Calculated properties

Formula & System & Theory & Remark & Binding energy of the Cu 2p3/2 photoemission line (zero at the Fermi level, calibrated using one measured line) [eV] & Cu 2p3/2 relative binding energy (substrate line set to zero) [eV] \\
\hline
clean Cu(100) surface & surface Cu atom (bonded to 8 Cu, and to Cl and Si of the adsorbate; 0.1 Å above the adsorbate-free surface's top heavy atom; one of 2 alike) beside reacted SiHCl3 (split into Cl2HSi (on Cu) and Cl (on Cu)), coverage 0.99 × 10¹⁴ cm⁻² & PBEsol ΔSCF on r2SCAN+rVV10 geometries & its lab check passed, but had no case like this; other products may be lower & 932.65 & -0.16 \\